Rh2Si (Pnma) (no deviation from stoichiometry) was studied in PBEsol + transition-state theory with r2SCAN vibrations (remark: the same calculation in r2SCAN missed its lab check on diffusion in compounds; a lower path may exist), where its activation energy for net-transport (not tracer) diffusion of Rh along the b axis at 300 °C equals 2.56 eV, its log10 of the mass-transport (non-tracer) diffusion coefficient of Rh along the b axis in cm²/s at 100 °C equals -36.0, its log10 of the mass-transport (non-tracer) diffusion coefficient of Rh along the b axis in cm²/s at 300 °C equals -24.0 and its log10 of the mass-transport (non-tracer) diffusion coefficient of Rh along the b axis in cm²/s at 400 °C equals -20.6.